Simulation summary

Compound, Case, Method, Remark, Result
clean (110) facet of W, "reaction HfCp(NMe2)3 → Hf(C5H5)(NMe2)2* + NMe2* (HfCp(NMe2)3 = (cyclopentadienyl)tris(dimethylamido)hafnium) at a full inhibitor layer of butanethiol (bound by BuSH → C4H9S* + ½ H2; 6.1 per nm²), less one molecule per cell,, 1.48 nm² supercell, gas pressure 10 Pa", transition-state theory on r2SCAN+rVV10, "not checked against measurements; from a constrained structure, not a true saddle; the final products' energy is unknown; the reference layer relaxed to a lower form; with estimated vibrations", "log10 of the net turnover frequency in s⁻¹ at 150 °C, neglecting competing reactions -70.6; log10 of the net turnover frequency in s⁻¹ at 250 °C, neglecting competing reactions -58.5; log10 of the net turnover frequency in s⁻¹ at 350 °C, neglecting competing reactions -50.2"
"methylated amorphous SiO2 (a model of SiOCH), with 2.8 Si-CH3 and 1.4 OH per nm², carrying the product of O-H* + CoCp(CO)2 → O-Co(CO)2* + CpH", "reaction Co(CO)2* + H2 → CoH(CO)2* + H* (with that H on an atom that held the fragment), 1.45 nm² supercell, gas pressure 10 Pa", transition-state theory on ωB97M-V//r2SCAN+rVV10, "not checked against measurements; a structure isn't fully relaxed; one patch of a glass that a learned potential made; the product can fall back, so it assumes a further step that takes 1 s; the slab may have a lower form; with estimated vibrations", "log10 of the net turnover frequency in s⁻¹ at 150 °C, neglecting competing reactions -9.6; log10 of the net turnover frequency in s⁻¹ at 250 °C, neglecting competing reactions -9.9; log10 of the net turnover frequency in s⁻¹ at 350 °C, neglecting competing reactions -10.1; log10 of the net turnover frequency in s⁻¹ at 450 °C, neglecting competing reactions -10.3"
amorphous HfO2 with 6.7 OH/nm², "reaction [C7H5O2]* + HfCl4 → Cl* + [C7H5O2]HfCl3* at a full inhibitor layer of benzoic acid (bound by PhCOOH + OH* → C7H5O2* + H2O; 5.0 per nm²), 1.19 nm² supercell, gas pressure 10 Pa", transition-state theory on optB88-vdW//r2SCAN+rVV10, "not checked against measurements; from a constrained structure, not a true saddle; one patch of a glass that a learned potential made; the final products' energy is unknown; with estimated vibrations", "log10 of the net turnover frequency in s⁻¹ at 150 °C, neglecting competing reactions -39.3; log10 of the net turnover frequency in s⁻¹ at 250 °C, neglecting competing reactions -32.0; log10 of the net turnover frequency in s⁻¹ at 350 °C, neglecting competing reactions -27.1"
bare TiN(100), "reaction C4H9S* → C4H9* + S* at a full inhibitor layer of butanethiol (bound by BuSH → C4H9S* + ½ H2; 5.6 per nm²), 1.78 nm² cell", transition-state theory on r2SCAN+rVV10, "this method missed its lab check on layers' densities and losses; the loss may only thin the layer; the product can fall back, so it assumes a further step that takes 1 s; the products may lie far above their lowest places; with estimated vibrations", "log10 of the net turnover frequency in s⁻¹ at 150 °C, neglecting competing reactions -23.8"